{"formula": "interstitial H near the a-HfO₂/a-In₂O₃ interface", "case": "distance to interface 2 = 2.1 Å, in a-In₂O₃, CN(O) = 1 at q = +1, CN(In) = 1 at q = -1", "xc": "DFT (r2SCAN)", "remark": "one site in one model; shallow levels aren't counted", "only stable charge state within the gap of amorphous In₂O₃ [e]": 1}